Simulation summary

We ran GGA-PBEsol on Ti3SnO8 (C222) and found that its Γ-point frequency of the computational cell's topmost phonon branch is 796.6 cm⁻¹ and its energy relative to the composition-weighted average of TiO2 and SnO2 in their I41/amd forms is 22.25 meV per atom.
We ran r²SCAN on triclinic Ag2InGaSeTe3 (P1) and found that its cell volume per atom is 30.8 Å³ per atom.